{"compound": "reaction Ti(N(CH3)2)(NH2)(Cp)* → Ti(N(CH3)2)(Cp)* + NH2* on N/Ti-terminated TiN(100)", "method": "rev-vdW-DF2", "length of the breaking Ti-N bond in the transition state [Å]": 3.08, "magnitude of the imaginary frequency at the transition state in the rigid-slab approximation [cm⁻¹]": 96, "q_Bader(ads) at the TS [e]": -0.42, "zero-point energy correction to the forward activation energy [eV]": -0.03}